1. gas-phase dissociative electron attachment e⁻ + Mg(OMe)2 → Mg(OMe)⁻ + OCH3: B2GP-PLYP-D3(BJ)//ωB97X-D3(BJ) (remark: not checked against measurements) thermochemical threshold energy at 0 K 2.95 eV
2. a-HfO2 with a surface OH coverage of 6.7 per nm², reaction O-H* + Hf(NMe2)4 → O-Hf(NMe2)3* + HNMe2 (Hf(NMe2)4 = tetrakis(dimethylamido)hafnium) at a full inhibitor layer of hexafluoroacetylacetone (enol) (bound by Hhfac + OH* → C5HO2F6* + H2O; 2.5 per nm²), 1.19 nm² supercell, gas pressure 10 Pa: transition-state theory on HSE06-D3(BJ)//r2SCAN+rVV10 (remark: not checked against measurements; a surface atom is drawn up, over an unknown barrier; an unconfirmed saddle; one patch of a glass that a learned potential made; with estimated vibrations) Arrhenius activation energy of the reaction from the adsorbed state (250 °C) 2.46 eV, log10 of the rate constant of the reaction from the adsorbed state in s⁻¹ (250 °C) -13.8, log10 of the reverse rate constant in s⁻¹ (250 °C) 9.7, log10 of the reaction probability per collision (250 °C) -28.3
3. gas-phase dissociation HfCl3(NHtBu) → HfCl3 + NHtBu: PBE0-D3(BJ)//ωB97X-D3(BJ) (remark: not checked against measurements) bond dissociation energy at 0 K 4.44 eV
4. solid Zr(C7H7)2Cl2 (C7H7 has SMILES C=Cc1cc[cH-]c1), 2 formula units per primitive cell of the C2/c molecular crystal: PBE0-D4//rev-vdW-DF2 (remark: the same calculation in rev-vdW-DF2 missed its lab check on differences between like compounds; melting and decomposition are ignored; this method overstates metal-organics' vapor pressures, on average over tenfold) log10 of the vapor pressure in Pa (25 °C) -3.0, log10 of the vapor pressure in Pa (125 °C) 2.0, log10 of the vapor pressure in Pa (175 °C) 3.6, log10 of the vapor pressure in Pa (225 °C) 4.9, sublimation temperature at a vapor pressure of 1 Torr 402 K
5. gas-phase reaction [Pb(OiPr)2]2 → 2 Pb(OiPr)2: ωB97M-V//PBE0-D3(BJ) (remark: not checked against measurements) dissociation enthalpy at 298 K 187.3 kJ/mol, Gibbs energy of reaction at 298 K and 1 bar 118 kJ/mol, Gibbs energy of reaction at 500 K and 1 bar 70 kJ/mol, Gibbs energy of reaction at 700 K and 1 bar 22 kJ/mol
6. decomposition of adsorbed SiCl2SiCl3 to adsorbed SiCl3 and adsorbed SiCl2 on Ni/Si-terminated NiSi(111): RPBE//rev-vdW-DF2 (remark: not checked against measurements) reaction energy (each species adsorbed separately) -0.76 eV
7. unmodified molybdenum (110), ordered monolayer of the sulfonic acid C12H26O3S (R-SO3H → RSO3* + ½ H2, R = dodecyl), grafting density 3.58 molecules/nm², 1 per simulation cell: r2SCAN+rVV10 on rev-vdW-DF2 geometries (remark: not checked against measurements) reaction energy per molecule (from the uncoated surface and the gas, negative if favourable) -3.61 eV, work function of the uncoated surface 4.76 eV
8. one CO2 molecule on unsupported monolayer h-BN containing a four-vacancy cluster (one N site and its three first neighbors) with substitutional O at its 6 edge sites, in its well within the opening: HSE06-D3(BJ) on r2SCAN+rVV10 geometries calculated gap between the filled and empty levels at Γ (in a periodic sheet of 68 atoms) 5.92 eV